hydroxylated α-cristobalite SiO2(101) (single silanols, 4.9 OH/nm²), C atom (in C6H17HfN2; bonded to 3 H and N; 3.9 Å above the adsorbate-free surface's top heavy atom) of the adsorbed product of the step O-Hf(NEtMe)3* + H2 → O-HfH(NEtMe)2* + HNEtMe (earlier: Hf(NEtMe)4 binds at O-H and loses NEtMe as HNEtMe), at a coverage of 0.61/nm² by HSE06 ΔSCF on r2SCAN+rVV10 geometries (remark: its lab check passed, but had no case like this; the product may have lower forms) => C 1s XPS binding energy referred to the vacuum level of the surface before adsorption and calibrated to a single measured peak 290.70 eV